Calculations on an O atom (bonded to 3 In and 1 Zn; 3.24 Å from the defect) at interstitial H (charge +1; as a hydroxyl; nearest metals Zn at 2.4 Å, Zn at 2.5 Å, Zn at 2.7 Å, In at 3.1 Å and Ga at 3.4 Å) in low-density a-InGaZnO4 model with ρ = 5.53 g·cm⁻³ with LAK on r2SCAN geometries (remark: such values missed their lab check; a learned potential made the glass; includes a lasting rearrangement of the glass) yield a quadrupole coupling C_Q of ¹⁷O of -2.81 MHz.